formula & symmetry & method & result \\
\hline
cubic Fr$_{2}$KLuI$_{6}$ & #225 & SCAN+rVV10 & calculated lowest direct band-gap energy E$_{dir}$ 3.904 eV \\
tetragonal GaBP$_{2}$ & #115 & PBEsol & VRH shear modulus G 83.90 GPa; polycrystalline Young's modulus (Hill) 203.2 GPa; elastic tensor component C$_{11}$ 234.4 GPa; elastic tensor component C$_{12}$ 34.48 GPa; elastic tensor component C$_{13}$ 72.49 GPa \\